Computed values

K6Si10O23 (Amm2) by TASK -> calculated direct–fundamental bandgap difference (TASK) 0.13 eV
M-antimony(III) oxide fluoride by TASK -> calculated direct–fundamental bandgap difference (TASK) 0.00 eV
GaAlSb2 (P-4m2) by TASK -> calculated direct–fundamental bandgap difference (TASK) 0.20 eV
1T-zirconium(IV) selenide (P-3m1) by TASK -> calculated direct–fundamental bandgap difference (TASK) 0.71 eV
MgCdSn2As4 (I-4) by TASK -> calculated direct–fundamental bandgap difference (TASK) 0.00 eV
Cs2In6Ge3Te14 (P-3m1) by TASK -> calculated direct–fundamental bandgap difference (TASK) 0.37 eV
InAlTe3 (Cc) by TASK -> calculated direct–fundamental bandgap difference (TASK) 0.17 eV
GeS2 (I-42d) by TASK -> calculated direct–fundamental bandgap difference (TASK) 0.14 eV
CdGa4Sb4Se (Imm2) by TASK -> calculated direct–fundamental bandgap difference (TASK) 0.00 eV
MgBeTe2 (I-42d) by TASK -> calculated direct–fundamental bandgap difference (TASK) 0.00 eV
MgHgSn2As4 (I-4) by TASK -> calculated direct–fundamental bandgap difference (TASK) 0.00 eV
Ag2ZnSiTe4 (I-4) by TASK -> calculated direct–fundamental bandgap difference (TASK) 0.00 eV